{"compound": "CaCoSb2", "system": "(101) film, about 8 Å thick (on the ordered crystal's own axes), with Sn for the outermost Sb", "method": "TASK", "DOS near E_F (about ±0.2 eV) [states/eV per atom]": 0.454}
{"compound": "ZnCr₄V₅", "space_group": "P4/mmm, No. 123", "system": "(110)-oriented surface, film thickness 4.1 Å", "method": "DFT-PBEsol", "specific surface energy [J/m^2]": 2.88}
{"compound": "AlZnPdRh", "space_group": "P4mm, No. 99", "system": "Ag atom occupying a Rh lattice site, 1 out of 8", "method": "vdW-DF-cx", "DOS near E_F (about ±0.4 eV) [states/eV per atom]": 0.372}
{"compound": "AgScSe₂", "space_group": "P2₁2₁2₁, No. 19", "method": "r²SCAN+SOC", "V/N [Å3/atom]": 22.3}